First-principles data

crystal, space group, method, result, experimental value
K2MgNpSe4, "P2/m, #10", HSE, computed smallest direct gap 2.38 eV, -
KLiZnO2, "C2/m, #12", HSE, computed smallest direct gap 3.96 eV; computed E_gap with SO coupling 3.95 eV, -
Hg2(H4TeO6)(H6TeO6)·2H2O, "P-1, #2", HSE, computed smallest direct gap 4.33 eV; computed E_gap with SO coupling 4.28 eV; computed direct band gap with SOC 4.34 eV, -
CsYSe2, P63/mmc, HSE, computed smallest direct gap 3.48 eV; computed E_gap with SO coupling 2.55 eV; computed direct band gap with SOC 3.37 eV, -
K2CeUS4, "P2/m, #10", HSE, computed smallest direct gap 0.74 eV, -
wurtzite ZnSe, P63mc, HSE, computed smallest direct gap 2.46 eV; computed E_gap with SO coupling 2.32 eV; computed direct band gap with SOC 2.32 eV, "band gap = 2.8 eV (wurtzite), band gap = 2.8 eV (wurtzite, 0 K, direct)"
SrPb2(BO3)2, "P-3, #147", HSE, computed smallest direct gap 4.52 eV; computed E_gap with SO coupling 4.31 eV; computed direct band gap with SOC 4.47 eV, -
RbAgScCl5, "C2/c, #15", HSE, computed smallest direct gap 4.13 eV; computed E_gap with SO coupling 4.11 eV, -